Within PBEsol, a two-dimensional crystal of FePTe3 (ΔL/L0 = +4% along the in-plane direction orthogonal to a shortest lattice vector, other dimensions clamped) is found to have an E_vac − E_CBM of 4.8 eV.

Within LDA, AgAuLi2Sn2 in P-6m2 ((0001) biaxial strain, ε = +1%) is found to have a perpendicular strain ε⊥ along the (0001) normal of -0.555 %.

Within PBEsol, CoFeNi in P3m1 (uniaxial strain ∥ [0001]: +1.5%) is found to have a length of lattice vector a of 2.449 Å, a c-axis lattice parameter of 6.189 Å, a volumetric mass density of 8.960 g/cm^3, a nearest-neighbor distance averaged over all atoms of 2.449 Å, a shortest Ni–X distance (X in the first shell) of 2.449 Å and a longest Ni bond length in the first coordination shell of 2.499 Å.

GeSi6 in R3m ((0001) biaxial strain, ε = +1%) was studied in MACE-MPA-0 (machine-learned potential), where its atomic volume equals 21 Å³/atom.

Within PBE, Ba4InNbO8 in C2/m (at 3 GPa) is found to have an atomic volume of 17 Å³/atom.

AuGaS2 in C2/m was studied in r2SCAN, where its density of states N(E) averaged over approximately EF ± 0.2 eV equals 0.251 states/eV per atom and its average Fermi velocity equals 5.444 10⁵ m/s.

Within PBE, wurtzite GaAs in P63mc (+0.75% biaxial strain in the (0001) plane) is found to have a calculated band gap of 0.3 eV. As measured, unstrained GaAs (phase not stated) has a band gap of 1.4 eV (direct, absorption edge).

ordered Si0.5Ge0.5O2 in I41md was studied in LDA, where its atomic volume equals 9 Å³/atom.

Within PBE, CsRbCu2Hf2N4 in I-42m (+1.5% biaxial strain in the (001) plane, other dimensions held) is found to have a nearest-neighbor distance averaged over all atoms of 2.307 Å, a shortest Cu–X distance (X in the first shell) of 2.095 Å and a longest Cu bond length in the first coordination shell of 2.188 Å.

S2Se2TeZn5 in I-4m2 was studied in PET-OMat-S (machine-learned potential), where its min. optical phonon freq. at Γ (imag. as negative) equals 47.16 cm-1.

Ba2BiO6Ta in R-3 ((0001) biaxial strain, ε = +0.8%) was studied in PBEsol (remark: without LO-TO splitting), where its maximum zone-center phonon frequency (no LO-TO splitting) equals 751 cm-1.

Within PBEsol, tungsten in Im-3m is found to have a K0 of 324 GPa. Experimentally, W (Im-3m) has a bulk modulus of 311 GPa (bcc, single crystal, 300 K, adiabatic).